First-principles data

| Compound | Space group | Case | experiment | Functional | Bulk modulus [GPa] |
|---|---|---|---|---|---|
| ordered Ru$_2$Si$_{0.5}$Ge$_{0.5}$ | P2$_1$/c, #14 | 2 + 2 superlattice | - | MACE-MPA-0 (machine-learned potential) | 292 |
| TiNb$_4$In | Amm2, #38 | - | - | PET-OMat-S (machine-learned potential) | 141 |
| NiPtAu$_2$Ag$_4$ | Pm, #6 | 1 + 1 superlattice | - | MACE-MPA-0 (machine-learned potential) | 114 |
| SrO | P63/mmc | - | SrO (halite, Fm-3m): bulk modulus = 91 GPa (298 K, isothermal) | DFT-PBEsol | 90 |
| TaTiMn$_4$B$_2$ | C2/m, #12 | 2 + 2 superlattice | - | MACE-MPA-0 (machine-learned potential) | 220 |
| AgGaSeS | P-4m2, #115 | 2 + 2 superlattice | - | DFT-HSE06 | 60 |
| ZnGePSb | Cc, #9 | - | - | MACE-MPA-0 (machine-learned potential) | 61 |
| Ag$_2$AlGaS$_4$ | P3m1, #156 | 1 + 1 superlattice | - | DFT-PBEsol | 87 |
| CaAu$_2$Sn$_2$ | C2/m, #12 | - | - | DFT-PBEsol | 72 |
| HfTiSe$_3$ | P2$_1$/m, #11 | - | - | SevenNet-l3i5 (machine-learned potential) | 51 |
| CdZn$_2$SeTe$_2$ | C222, #21 | - | - | DFT-PBEsol | 56 |
| HoOH | F-43m, #216 | - | - | DFT-r2SCAN | 137 |
| ordered Mo$_{0.5}$W$_{0.5}$Fe$_3$ | C2/m, #12 | 2 + 2 superlattice | - | PET-OMat-S (machine-learned potential) | 184 |
| FeCoPt$_2$ | Pmm2, #25 | - | - | EAM (force field) | 221 |
| RbCs$_2$Cu$_3$P$_2$ | R-3m, #166 | - | - | DFT-PBEsol | 24 |
| CaGeN | P4/nmm | - | - | MACE-MPA-0 (machine-learned potential) | 80 |
| Pt3PdCoNiSi3Ge3 | Pm | 1 + 1 superlattice | - | MACE-MPA-0 (machine-learned potential) | 159 |
| FrCdAs | P-6m2 | - | - | PET-MAD-S 1.6 (machine-learned potential) | 27 |
| VWIr4 | P2/c | 2 + 2 superlattice | - | PET-OMAD-S (machine-learned potential) | 315 |
| Pd4TeS | P-6m2 | 1 + 1 superlattice | - | DFT-r2SCAN | 129 |
| ScAlTe$_2$ | P-3m1, #164 | 4 + 4 superlattice | - | DFT-PBEsol | 54 |
| CrB-type NiB | - | - | - | PET-OMat-S (machine-learned potential) | 258 |
| TiSnS$_4$ | I-4, #82 | 1 + 1 superlattice | - | PET-OMat-S (machine-learned potential) | 11 |
| Pd$_2$AlCu | Pmma, #51 | 2 + 2 superlattice | - | DFT-PBEsol | 179 |